At the r²SCAN level, 1H-CaAlSi (+1.5% equibiaxial strain in (0001)) shows an average volume per atom of 22.9 A^3/atom.

At the GFN1-xTB (tight binding) level, CuAu-ordered Ga2AsP (space group P-4m2) (-4.5% equibiaxial strain in (001)) shows an average volume per atom of 22.0 A^3/atom.